crystal; space group; system; theory; calculated VBM–CBM gap [eV]
WZrN2; R-3m; -; PBE+rVV10L; 0.00
NbSi2C3; P3m1; -3.6% (11-20) biaxial strain, out-of-plane dimension fixed; LDA; 0.00
SnZn4SiO8; I-4; lattice fixed to that of Zn4GeSiO8; PBEsol; 1.88
HfSnSSe3; -; two-dimensional structure; r2SCAN; 0.00